Computed values

a free-standing (011) film of 8 cation layers cut from polar orthorhombic (Pca21) HfO2 (polar axis c, at -1.5% biaxial strain, bare, faces named by its polarization as cut) was studied in r²SCAN+rVV10 (remark: not checked against measurements; the film left that phase as it relaxed, and what it became depends on the search), where its effective coordination number (ECN) in cation layer 7, counting from the positively polarised face equals 6.6 and its effective coordination number (ECN) in cation layer 8, counting from the positively polarised face equals 5.7.